Computed values

DFT-r2SCAN gives a Ga atom (bonded to 4 O; 3.54 Å from the defect) at interstitial H (charge -1; as H on metal; nearest metals Ga at 1.6 Å, Zn at 2.2 Å, Zn at 2.8 Å, Ga at 2.9 Å and Ga at 3.0 Å) in amorphous GaZnO_x (Ga/Zn = 5/1) (remark: not checked against measurements; a learned potential made the glass; usually not the lowest form at this charge; without the cell's charged background, about 0.2 eV higher per unit of positive charge; with the core hole its sign may differ) an initial-state Ga 1s binding-energy shift (relative to its element's mean in the defect-free film) of 0.10 eV and an initial-state Ga 1s binding-energy shift (relative to the same atom without the defect) of 0.03 eV. LAK on r²SCAN geometries gives an O atom (bonded to 3 In and 1 Zn; to 2 In, 1 Ga and 1 Zn without the defect; 2.14 Å from the defect) at an O vacancy holding one H (charge +1; as H on metal; the missing O was bonded to 3 In and 1 Zn; nearest metals In at 1.8 Å, Zn at 2.0 Å, In at 2.2 Å, Ga at 3.5 Å and Zn at 3.7 Å) in amorphous oxide with a metal composition of In:Ga:Zn = 2:1:2 (remark: such values missed their lab check; a learned potential made the glass; includes a lasting rearrangement of the glass) a quadrupole coupling C_Q of ¹⁷O of 1.86 MHz.